DFT results

Cs2Rb2TeSe [Imma] / r2SCAN+D3(BJ) (remark: doubtful: it includes the strain energy of another functional's geometry) / energy of mixing from CsRbTe and CsRbSe in the P4/nmm structure: 5.501 meV/atom